BeCdGe$_{2}$P$_{4}$ (No. 82) | AFQMC on cohesion (against r2SCAN) | ΔE$_{coh}$ (AFQMC − DFT): 0.09 eV atom⁻¹
Ca2NF (R-3m) | AFQMC on cohesion (against r2SCAN) | ΔE$_{coh}$ (AFQMC − DFT): -0.22 eV atom⁻¹
beta-tin monoselenide | AFQMC on cohesion (against r2SCAN+rVV10) | ΔE$_{coh}$ (AFQMC − DFT): -0.05 eV atom⁻¹
GeTe (Pnma) | AFQMC on cohesion (against r2SCAN+rVV10) | ΔE$_{coh}$ (AFQMC − DFT): -0.12 eV atom⁻¹
gallium(III) nitride | AFQMC on cohesion (against r2SCAN+rVV10) | ΔE$_{coh}$ (AFQMC − DFT): -0.02 eV atom⁻¹
double perovskite Cs$_{2}$NaScF$_{6}$ | AFQMC on cohesion (against r2SCAN) | ΔE$_{coh}$ (AFQMC − DFT): 0.03 eV atom⁻¹
Ba$_{2}$MgF$_{6}$ (No. 139) | AFQMC on cohesion (against r2SCAN) | ΔE$_{coh}$ (AFQMC − DFT): -0.07 eV atom⁻¹
lithium zinc germanate (No. 7) | AFQMC on cohesion (against r2SCAN) | ΔE$_{coh}$ (AFQMC − DFT): 0.03 eV atom⁻¹